Crystal; Case; Method; Remark; Adsorption energy before reaction, E(adsorbed) − E(separated) [eV]; Reaction energy ΔE, separated reactants → product [eV]
otherwise Cl-saturated Si(001)(2×1); reaction SiH3CH3(g) → SiH2CH3* + H* (dissociative adsorption) at the two atoms of one dimer (bare Si and bare Si), 2.36 nm² cell; r2SCAN+rVV10; not checked against measurements; -0.77; -2.51